KSrCO<sub>3</sub>F in No. 187, at the lattice parameters of KCaCO<sub>3</sub>F by GLLB-SC (remark: doubtful) → harmonic average of the effective mass of holes over crystal directions 3.255 m_e
TaNbO<sub>5</sub> in No. 6 by vdW-DF-cx (remark: doubtful) → harmonic average of the effective mass of holes over crystal directions 2.141 m_e